First-principles data

Within DFT (PBEsol), orthorhombic IrRu$_{5}$ [#65] (-3% biaxial strain in the (001) plane, other dimensions held) is found to have an electronic DOS in a window of about ±0.2 eV centered on the Fermi energy of 0.894 states/eV per atom, a strain-induced change in total energy of 68.93 meV atom⁻¹ and an average in-plane normal stress (+ tensile, − compressive) of -28.93 GPa.
Within r2SCAN meta-GGA, tetragonal Y$_{4}$Rh$_{2}$Co$_{2}$BC [#139] is found to have an electronic DOS in a window of about ±0.2 eV centered on the Fermi energy of 0.351 states/eV per atom, a spin polarization around the Fermi energy of -15.46 % and a highest spin moment of any atom of 1.012 μB.
tetragonal Cu$_{5}$Zn$_{4}$Sn [#123] was studied in r2SCAN+SOC, where its electronic DOS in a window of about ±0.2 eV centered on the Fermi energy equals 0.262 states/eV per atom.
orthorhombic Sc$_{3}$GaO [#47] was studied in r2SCAN meta-GGA, where its electronic DOS in a window of about ±0.2 eV centered on the Fermi energy equals 0.502 states/eV per atom and its relative energy vs. the Pm$\bar{3}$m polymorph equals 93.95 meV atom⁻¹.
Within LAK, Pt2Co2GeSi3 [Pm] is found to have an electronic DOS in a window of about ±0.2 eV centered on the Fermi energy of 0.180 states/eV per atom.
orthorhombic Ru$_{3}$Pt$_{5}$ [#65] (on the lattice of Ru3Ni5) was studied in DFT-LDA, where its electronic DOS in a window of about ±0.2 eV centered on the Fermi energy equals 0.931 states/eV per atom.
Within AM05, orthorhombic Ca$_{2}$TaO$_{3}$ [#71] (at 8 GPa) is found to have an electronic DOS in a window of about ±0.2 eV centered on the Fermi energy of 0.357 states/eV per atom.
Ta3Os [Pm-3n] was studied in DFT (PBEsol), where its electronic DOS in a window of about ±0.2 eV centered on the Fermi energy equals 0.579 states/eV per atom.
tetragonal BaVMnP$_{2}$ [#119] (-0.75% biaxial strain in the (001) plane) was studied in DFT (PBEsol) (remark: doubtful), where its electronic DOS in a window of about ±0.2 eV centered on the Fermi energy equals 0.597 states/eV per atom, its spin polarization around the Fermi energy equals -28.89 %, its highest spin moment of any atom equals 1.920 μB, its strain-induced change in total energy equals 0.645 meV atom⁻¹ and its average in-plane normal stress (+ tensile, − compressive) equals -0.625 GPa.
ScCo2Al5 [I4/mmm] was studied in r2SCAN meta-GGA, where its electronic DOS in a window of about ±0.2 eV centered on the Fermi energy equals 0.477 states/eV per atom.
Within DFT-LDA, trigonal NbSn$_{2}$S$_{4}$Se$_{2}$ [#156] (on the lattice of NbMo2S4Se2) is found to have an electronic DOS in a window of about ±0.2 eV centered on the Fermi energy of 0.502 states/eV per atom.
rhombohedral AuSn$_{2}$Bi [#166] was studied in TM (remark: doubtful: it relaxed to a cell whose proportions differ from the given one's by over 8%), where its electronic DOS in a window of about ±0.2 eV centered on the Fermi energy equals 0.569 states/eV per atom and its mean Fermi velocity ⟨v$_{F}$⟩ equals 9.079 10⁵ m/s.